{"formula": "pristine W(110)", "case": "reaction [C5H4N]* + Mo(cht)(CO)3 → [C5H4N]Mo(cht)(CO)2* + CO (Mo(cht)(CO)3 = tricarbonyl(cycloheptatriene)molybdenum) at a full inhibitor layer of pyridine (bound by pyridine → C5H4N* + ½ H2; 4.7 per nm²), less one molecule per cell,, at a gas pressure of 10 Pa, in a 1.48 nm² simulation cell", "xc": "transition-state theory on r2SCAN+rVV10", "remark": "not checked against measurements; from a constrained structure, not a true saddle; the true top may be higher; with estimated vibrations", "log10 of the forward prefactor in s⁻¹ at 250 °C, with the adsorbed state as the initial state": 9.4}
{"formula": "bare TiN(100)", "case": "reaction [CH3S]* + Mo(CO)6 → [CH3S]Mo(CO)5* + CO at a full inhibitor layer of methanethiol (bound by MeSH → CH3S* + ½ H2; 6.2 per nm²), less one molecule per cell,, 1.78 nm² cell, gas at 10 Pa", "xc": "transition-state theory on r2SCAN+rVV10", "remark": "not checked against measurements; with estimated vibrations", "Arrhenius E_a of the reaction from the adsorbed state at 250 °C [eV]": 1.39, "log10 of the forward prefactor in s⁻¹ at 250 °C, with the adsorbed state as the initial state": 10.6, "log10 of the surface reaction rate constant relative to the adsorbed state, k in s⁻¹, T = 250 °C": -2.7, "log10 of the rate constant of the reverse reaction in s⁻¹ at 250 °C": 8.5, "log10 of the reactive sticking coefficient at 250 °C": -16.6}